In4PbBi3 (space group I4/mcm) by r²SCAN+rVV10 => V/N 29.1 Å^3/atom
SrBaCs2Br6 (space group P2_1/c, monoclinic) by DFT-r2SCAN => volumetric mass density 3.72 g cm⁻³, energy relative to competing phases 23 meV per atom, cohesive energy 3.62 eV atom⁻¹
Al2KCsSi2 (space group P4mm, tetragonal) by DFT-r2SCAN => formation energy per atom -0.13 eV atom⁻¹
PbLa2S4 (space group I-42d), (110) surface by DFT-r2SCAN => surface energy σ 0.63 J m⁻²
SiN (space group Pbca) by DFT-r2SCAN => magnetization M 0.00 μB/atom
C2F4 (space group P21/c), B on C's site by the study of a defect (r²SCAN+rVV10, against HSE06's band edges) => defect formation enthalpy at mid-gap EF under the growth conditions most favourable to the defect 0.76 eV
AlZnAgBaTe4(001) surface (space group I-4, tetragonal) by r²SCAN+rVV10 (remark: perhaps lowered by a distortion) => surface energy σ 0.65 J m⁻²
Zr24GeO47 (space group P1, triclinic) by DFT-r2SCAN => volumetric mass density 5.82 g cm⁻³, energy relative to competing phases 71 meV per atom, cohesive energy 7.41 eV atom⁻¹